crystal	case	method	remark	log10(k_1/s⁻¹), forward step, T = 200 °C	log10(k_1/s⁻¹), forward step, T = 300 °C	log10(k_1/s⁻¹), forward step, T = 400 °C	300 °C reverse rate constant per site at unit coverages, log10(k/s⁻¹)	reactive sticking coefficient at 300 °C (log10)
the reaction Al(acac)(CH3)2* → Al(CH3)2* + acac* on Rh(211)	acac: acetylacetonate	harmonic transition-state theory on optB88-vdW//rev-vdW-DF2	the same calculation in rev-vdW-DF2 missed its lab check on barriers; only an estimate, as no saddle converged	4.1	5.5	6.4	5.2	0.0